| formula | functional | remark | result |
|---|---|---|---|
| gas-phase reaction [Sr(NMe2)2]2 → 2 Sr(NMe2)2 | CCSD(T)//PBE0-D3(BJ) | not checked against measurements | dissociation enthalpy ΔH at 298 K 284.1 kJ/mol |
| gas-phase reaction [YBr3]2 → 2 YBr3 | ωB97M(2)//PBE0-D3(BJ) | not checked against measurements | dissociation enthalpy ΔH at 298 K 207.7 kJ/mol |
| gas-phase reaction [LaCl3]2 → 2 LaCl3 | r2SCAN-D4//PBE0-D3(BJ) | not checked against measurements | dissociation enthalpy ΔH at 298 K 184.0 kJ/mol |
| gas-phase reaction [BCl2(OiPr)]2 → 2 BCl2(OiPr) | r2SCAN-D4//PBE0-D3(BJ) | not checked against measurements | dissociation enthalpy ΔH at 298 K 31.8 kJ/mol |
| gas-phase reaction Ru2F10 → 2 RuF5 | r2SCAN+rVV10//PBE0-D3(BJ) | not checked against measurements; a ground state's spin is unsure | ΔH_diss at 298 K 204.0 kJ/mol |
| gas-phase reaction [InCl2(SH)]2 → 2 InCl2(SH) | PBE0-D3(BJ) | not checked against measurements | dissociation enthalpy ΔH at 298 K 144.1 kJ/mol; entropy of reaction at 298 K and 1 bar 203 J/(mol K) |
| gas-phase reaction Mo2Cl8 → 2 MoCl4 | ωB97M(2)//PBE0-D3(BJ) | not checked against measurements; a ground state's spin is unsure | ΔH_diss at 298 K 58.4 kJ/mol |
| the gas-phase reaction [V(OMe)4]2 → 2 V(OMe)4 | ωB97M-V//PBE0-D3(BJ) | not checked against measurements; a ground state's spin is unsure | dissociation enthalpy ΔH at 298 K 110.3 kJ/mol; ΔG_rxn at 298 K and 1 bar 37 kJ/mol; ΔG_rxn at 500 K and 1 bar -7 kJ/mol; ΔG_rxn at 700 K and 1 bar -48 kJ/mol |
| the gas-phase reaction [Sn(OtBu)2]2 → 2 Sn(OtBu)2 | ωB97M(2)//PBE0-D3(BJ) | not checked against measurements | dissociation enthalpy ΔH at 298 K 168.4 kJ/mol |
| the gas-phase reaction [TiH4]2 → 2 TiH4 | r2SCAN-D4//PBE0-D3(BJ) | not checked against measurements | dissociation enthalpy ΔH at 298 K 192.9 kJ/mol |
| gas-phase reaction [La(iBu)3]2 → 2 La(iBu)3 | ωB97M(2)//PBE0-D3(BJ) | not checked against measurements | dissociation enthalpy ΔH at 298 K 183.3 kJ/mol |
| gas-phase reaction [Ba(OtBu)2]2 → 2 Ba(OtBu)2 | ωB97M(2)//PBE0-D3(BJ) | not checked against measurements | dissociation enthalpy ΔH at 298 K 227.0 kJ/mol |
| the gas-phase reaction [ZnH(OMe)]2 → 2 ZnH(OMe) | ωB97M(2)//PBE0-D3(BJ) | not checked against measurements | dissociation enthalpy ΔH at 298 K 170.4 kJ/mol |
| gas-phase reaction [SrBr2]2 → 2 SrBr2 | PBE0-D3(BJ) | not checked against measurements | dissociation enthalpy ΔH at 298 K 221.0 kJ/mol; entropy of reaction at 298 K and 1 bar 181 J/(mol K) |
| gas-phase reaction [Ga(OEt)]2 → 2 Ga(OEt) | r2SCAN-D4//PBE0-D3(BJ) | not checked against measurements | dissociation enthalpy ΔH at 298 K 127.5 kJ/mol |
| the gas-phase reaction [MoCl5]2 → 2 MoCl5 | ωB97M-V//PBE0-D3(BJ) | not checked against measurements; a ground state's spin is unsure | dissociation enthalpy ΔH at 298 K 53.0 kJ/mol; ΔG_rxn at 298 K and 1 bar -5 kJ/mol; ΔG_rxn at 500 K and 1 bar -46 kJ/mol; ΔG_rxn at 700 K and 1 bar -86 kJ/mol |